Bi4As3 (space group R-3m), Mg substituting for Bi (3-fold site), 1 in 16 / LDA (remark: doubtful) / ΔE_sub: -0.7 eV
Pd₄Cu₃As (space group I4/mmm), Ge_{As}, 1 of 4 replaced / PBEsol / ΔE_sub: -0.7 eV
Na₂ZrGe₂O₇ (space group P-1), N_{O} (site 4 of 7), 1 of 14 replaced / SevenNet-l3i5 (machine-learned potential) / ΔE_sub: 5.0 eV
ordered Mg₀.₇₅Hg₀.₂₅S (space group Pmn2₁), Ga_{Mg} (site 2 of 2), 1 of 12 replaced / r2SCAN / ΔE_sub: 2.9 eV
LiNbO3-type zinc metastannate (space group R3c), Nb_{Zn}, 1 of 8 replaced / HSE06 (remark: doubtful: it includes the strain energy of another functional's geometry) / ΔE_sub: 1.0 eV
4H-ZnS (space group P63mc), Sn substituting for Zn (site 2 of 2), 1 in 16 / r2SCAN / ΔE_sub: 2.8 eV
CaScZn₄ (space group F-43m), Lu_{Sc}, 1 of 4 replaced / r2SCAN+D3(BJ)+SOC / ΔE_sub: 0.0 eV
Ti₂MoC₂Si (space group P3m1), Ge_{Si} (6-fold site), 1 of 8 replaced / mBEEF (remark: doubtful: it includes the strain energy of another functional's geometry) / ΔE_sub: -0.1 eV
Mn₂Co₅Ni (space group I4/mmm), Li_{Mn}, 1 of 8 replaced / PBEsol (remark: doubtful: it relaxed to a cell whose proportions differ from the given one's by over 8%) / ΔE_sub: 0.5 eV
NiCu₂Al (space group P4/mmm), In_{Al}, 1 of 8 replaced / PBEsol / ΔE_sub: 1.2 eV
TiCoGe (space group P31m), Mg substituting for Co, 1 in 9 / PBEsol / ΔE_sub: 1.0 eV
L10 VIr, Mo_{V}, 1 of 16 replaced / r2SCAN+SOC (remark: doubtful: it includes the strain energy of another functional's geometry) / ΔE_sub: 0.5 eV
barium molybdate (space group C2/c), Si_{Mo}, 1 of 4 replaced / r2SCAN / ΔE_sub: 2.8 eV
Sr₂CdAsSb (space group Cmc2₁), Sn_{Sb}, 1 of 6 replaced / LAK (remark: doubtful: it includes the strain energy of another functional's geometry) / ΔE_sub: 1.6 eV
diniobium carbide (space group P-3m1), Mn_{Nb}, 1 of 18 replaced / HSE06 (remark: doubtful: it includes the strain energy of another functional's geometry) / ΔE_sub: 1.8 eV
lead titanate (space group C2/c), Ge_{Pb} (site 2 of 2), 1 of 8 replaced / PBEsol / ΔE_sub: 0.1 eV